{"formula": "a-SiNOH (atomic ratio Si:N:O:H = 68:8:10:14, 2.371 g/cc)", "xc": "r2SCAN+rVV10", "remark": "a learned potential made the glass", "pressure P [GPa]": 2.8}